First-principles data

| Compound | Space group | Case | Method | Remark | Result |
|---|---|---|---|---|---|
| hexagonal Mn3Ir3CrV | P-6m2 | - | MACE-MPA-0 (machine-learned potential) | - | lowest optical phonon at the zone centre (negative if imaginary) 90.40 cm⁻¹ |
| rhombohedral Mg3Cd2S2Te3 | R3m | +2% biaxial strain parallel to (0001) | DFT-HSE06 | - | lowest optical phonon at the zone centre (negative if imaginary) 26.00 cm⁻¹ |
| tetragonal Ta3ZrGe2 | I4mm | - | DFT-PBEsol | - | lowest optical phonon at the zone centre (negative if imaginary) 89.30 cm⁻¹ |
| cubic PdRu7 | Im-3m | at the lattice parameters of Fe7Pd | DFT-HSE06 | - | lowest optical phonon at the zone centre (negative if imaginary) -337.4 cm⁻¹ |
| MgCd2HgS4 | Pm | - | DFT-PBEsol | - | lowest optical phonon at the zone centre (negative if imaginary) 29.74 cm⁻¹ |
| tetragonal Ir2HfTiY | I-4m2 | - | DFT-PBEsol | - | lowest optical phonon at the zone centre (negative if imaginary) 82.26 cm⁻¹; resistivity from phonons at 300 K (in the basal plane) 52.36 μΩ cm; resistivity from phonons at 300 K (along c) 57.85 μΩ cm; electron-phonon coupling constant λ 0.428; electrons' mean free path at 300 K 3.281 nm |
| tetragonal Al3Co2Mn | P4/mmm | - | DFT-r2SCAN | doubtful | lowest optical phonon at the zone centre (negative if imaginary) 165.9 cm⁻¹ |
| tetragonal SiGe5 | P-4m2 | - | DFT-PBEsol | - | lowest optical phonon at the zone centre (negative if imaginary) 56.21 cm⁻¹; mean lattice thermal conductivity at 300 K 33.34 W/(m K); lattice thermal conductivity across the c axis at 300 K 38.53 W/(m K); lattice thermal conductivity along the c axis at 300 K 22.97 W/(m K); mean lattice thermal conductivity at 300 K with a single isotope of each element 36.90 W/(m K) |
| Be4Te3O | P-43m | - | DFT-PBEsol | - | lowest optical phonon at the zone centre (negative if imaginary) 96.40 cm⁻¹ |
| Y4Al3N7 | R3m | - | PET-OMat-S (machine-learned potential) | - | lowest optical phonon at the zone centre (negative if imaginary) -61.15 cm⁻¹ |
| rhombohedral Pd3CdMgSi | R3m | -0.8% [1-100] uniaxial strain | MACE-MPA-0 (machine-learned potential) | - | lowest optical phonon at the zone centre (negative if imaginary) -37.41 cm⁻¹ |
| monoclinic Sr6AsN | C2/m | -3% [100] uniaxial strain, lateral dimensions fixed | DFT-r2SCAN | - | lowest optical phonon at the zone centre (negative if imaginary) 52.07 cm⁻¹ |
| tetragonal AlGa4N5 | I-4m2 | pressure: 8 GPa | DFT-PBEsol | - | lowest optical phonon at the zone centre (negative if imaginary) 130.6 cm⁻¹; mean lattice thermal conductivity at 300 K 130.9 W/(m K); lattice thermal conductivity across the c axis at 300 K 150.0 W/(m K); mean lattice thermal conductivity at 300 K with a single isotope of each element 148.0 W/(m K) |
| tetragonal CaSr2SbBr2Cl | P4/mmm | - | DFT-r2SCAN | - | lowest optical phonon at the zone centre (negative if imaginary) 37.22 cm⁻¹ |
| rhombohedral Ge3Si4C7 | R3m | - | DFT-HSE06 | - | lowest optical phonon at the zone centre (negative if imaginary) 93.29 cm⁻¹ |
| MgZrGa2 | P4/mmm | - | MACE-MPA-0 (machine-learned potential) | - | lowest optical phonon at the zone centre (negative if imaginary) 110.5 cm⁻¹ |
| CrMo3Ru2 | R-3m | +2.4% biaxial strain in the (11-20) plane, other dimensions held | MACE-MPA-0 (machine-learned potential) | - | lowest optical phonon at the zone centre (negative if imaginary) 52.50 cm⁻¹ |
| MgBi2O6 | P42/mnm | +1% biaxial strain in the (001) plane, other dimensions held | DFT-PBEsol | - | lowest optical phonon at the zone centre (negative if imaginary) 65.17 cm⁻¹ |
| tetragonal CuPt2Zr | I4/mmm | - | PET-OMAD-S (machine-learned potential) | - | lowest optical phonon at the zone centre (negative if imaginary) 113.7 cm⁻¹ |
| cubic RuLuRbH6 | F-43m | - | DFT-r2SCAN | - | lowest optical phonon at the zone centre (negative if imaginary) -32.16 cm⁻¹; mean electronic relative permittivity 4.895; long-wavelength refractive index (mean over directions) 2.212; birefringence (extraordinary less ordinary index) 0.000 |
| orthorhombic AlIn4As2Sb3 | Imm2 | - | DFT-r2SCAN | - | lowest optical phonon at the zone centre (negative if imaginary) 35.59 cm⁻¹; mean lattice thermal conductivity at 300 K 9.348 W/(m K); mean lattice thermal conductivity at 300 K with a single isotope of each element 9.380 W/(m K) |
| hexagonal PdO2 (palladium dioxide) | P6_3mc | +1.5% biaxial strain parallel to (0001) | rev-vdW-DF2 | - | lowest optical phonon at the zone centre (negative if imaginary) 36.56 cm⁻¹; mean lattice thermal conductivity at 300 K 157.8 W/(m K); lattice thermal conductivity across the c axis at 300 K 234.8 W/(m K); mean lattice thermal conductivity at 300 K with a single isotope of each element 187.4 W/(m K) |
| Ba2CdCaSe4 | P2/m | - | SevenNet-l3i5 (machine-learned potential) | - | lowest optical phonon at the zone centre (negative if imaginary) 33.09 cm⁻¹ |
| monoclinic Ag2Te2Se | C2/m | - | DFT-PBEsol | - | lowest optical phonon at the zone centre (negative if imaginary) 45.30 cm⁻¹ |